Computed values

compound	system	method	remark	¹⁷O C_Q [MHz]	EFG asymmetry parameter η
low-density a-InGaZnO$_4$ model with ρ = 5.24 g·cm⁻³	O atom (bonded to 2 In and 2 Zn; 3.50 Å from the defect) at interstitial H (charge +1; as a hydroxyl; nearest metals Zn at 2.4 Å, Zn at 2.5 Å, In at 2.7 Å, Ga at 3.5 Å and In at 3.6 Å)	r²SCAN	such values missed their lab check; a learned potential made the glass	1.74	0.62